Calculated properties

crystal, symmetry, case, method, remark, result
Zr₃SiO₈, P2/m, -, DFT (PBEsol), -, orientationally averaged effective hole mass (harmonic average) 2.087 m0
SnGe3Se3Te, Pm, -0.75% uniaxial strain along [010], DFT-LDA, -, orientationally averaged effective hole mass (harmonic average) 0.385 m0
CSiO4, F-43m, -, DFT (PBEsol), doubtful, orientationally averaged effective hole mass (harmonic average) 1.422 m0
Pb₂TiSnO₆, Pmm2, -, TPSS, -, orientationally averaged effective hole mass (harmonic average) 0.601 m0
ordered Li₄Si₀.₅Ge₀.₅O₄, Amm2, uniaxial strain ε = +1.6% along [010], DFT (PBEsol), -, orientationally averaged effective hole mass (harmonic average) 2.633 m0; elastic strain energy 0.899 meV atom⁻¹; longitudinal stress in uniaxial tension (+) or compression (−) 2.285 GPa
ordered Zr₀.₂₅Ti₀.₇₅O₂, P4̄m2, -, DFT (PBE), doubtful, orientationally averaged effective hole mass (harmonic average) 1.905 m0
InAl₅P₂As₄, Pmm2, -, r2SCAN meta-GGA, -, orientationally averaged effective hole mass (harmonic average) 0.288 m0
ordered Sc₀.₂₅In₀.₃₇₅Al₀.₃₇₅N, Cmm2, -, DFT (PBEsol), -, orientationally averaged effective hole mass (harmonic average) 0.779 m0
ordered W₀.₂₅Mo₀.₇₅Te₂, P6̄m2, uniaxial strain ε = +2% along [11̄00], r2SCAN+rVV10, -, orientationally averaged effective hole mass (harmonic average) 1.340 m0
B₅AlN₆, R3, -, DFT (PBEsol), -, orientationally averaged effective hole mass (harmonic average) 0.771 m0
Nb2O5, P2/m, -3% uniaxial strain along [010], DFT (PBEsol), -, orientationally averaged effective hole mass (harmonic average) 1.754 m0; elastic strain energy 13.66 meV atom⁻¹; longitudinal stress in uniaxial tension (+) or compression (−) -8.572 GPa
InGa₂P₃, I4̄m2, "-3.6% strain along [100], no Poisson relaxation", rVV10, -, orientationally averaged effective hole mass (harmonic average) 0.193 m0
ordered In₀.₅Ga₀.₅Se, P3m1, biaxially strained by -0.75% in the (0001) plane, optB88-vdW, -, orientationally averaged effective hole mass (harmonic average) 0.239 m0
ordered Mg₀.₂Hg₀.₂Zn₀.₆S, R3m, -, DFT (PBE), -, orientationally averaged effective hole mass (harmonic average) 0.478 m0
YGaAl₂N₄, P4̄2m, "[110], [001] shear strain component = +3.6%", DFT (PBEsol), -, orientationally averaged effective hole mass (harmonic average) 1.711 m0; elastic strain energy 3.736 meV atom⁻¹; shear stress τ 2.693 GPa
Mg3HgSTe3, Pmm2, "+1% uniaxial strain along [100], other dimensions held", vdW-DF2, -, orientationally averaged effective hole mass (harmonic average) 0.344 m0
Ga5AlN6, R3, -, DFT (PBEsol), -, orientationally averaged effective hole mass (harmonic average) 0.472 m0
ordered Sn₁.₅Si₁.₅N₄, C2, -, r2SCAN meta-GGA, doubtful, orientationally averaged effective hole mass (harmonic average) 1.532 m0
Ga₂AlB₃P₆, Amm2, -, DFT-LDA, doubtful, orientationally averaged effective hole mass (harmonic average) 0.801 m0
KScZr₂O₆, Amm2, -, revTPSS, -, orientationally averaged effective hole mass (harmonic average) 1.796 m0
ordered CdTe₀.₇₅Se₀.₂₅, P4̄3m, "[001], [110] shear strain component = +1.8%", DFT-LDA, -, orientationally averaged effective hole mass (harmonic average) 0.116 m0
ordered Sn₀.₂₅Ge₀.₂₅Si₀.₅O₂, Cmmm, P = 20 GPa, DFT (PBEsol), -, orientationally averaged effective hole mass (harmonic average) 1.242 m0
Al₅BN₆, P3m1, P = 7.5 GPa, DFT (PBEsol), -, orientationally averaged effective hole mass (harmonic average) 0.901 m0
WTe2, -, "sheet, +3% uniaxial strain along a shortest lattice vector, other dimensions held", DFT (PBE), -, orientationally averaged effective hole mass (harmonic average) 0.388 m0; elastic strain energy 8.288 meV atom⁻¹; uniaxial membrane stress (negative in compression) 2.350 N/m